First-principles data

GaAl2As3 in P3m1 (+2.4% biaxial strain in the (0001) plane, other dimensions held) was studied in r2SCAN (remark: without LO-TO splitting), where its top optical phonon equals 364 cm-1.
YRu3SnSi in P-6m2 (+3.6% biaxial strain in the (0001) plane) was studied in PBE (remark: doubtful), where its density of states within about 0.2 eV of the Fermi level equals 1.085 states/eV per atom and its energy relative to the unstrained cell equals 28.71 meV/atom.
Within PBE, rhombohedral Li16Nb2N8O in R-3 is found to have a mean electron mass of 1.03 m_e.
hexagonal LaCl3 in P63/m (-2.4% biaxial strain in the (0001) plane) was studied in PBE, where its volume equals 26.7 Å³/atom.